Simulation summary

We ran HSE on O_i near the a-Al2O3/bixbyite In2O3(001) interface (0.0 Å into the amorphous Al2O3 from interface 2, bonded to 2 Al + 1 O at charge +2, bonded to 4 In at charge -2) (remark: one site in one model; a metastable level; not converged with the cell's size; this method missed its lab check) and found that its +2/+1 thermodynamic transition level with respect to the VBM of bixbyite In2O3 is 1.62 eV, its transition level below conduction band of bixbyite In2O3 (+2/+1) is 0.99 eV, its defect level (+2/+1) above EV of a-Al2O3 is 1.15 eV and its conduction band minimum of amorphous Al2O3 minus the (+2/+1) charge transition level is 4.29 eV.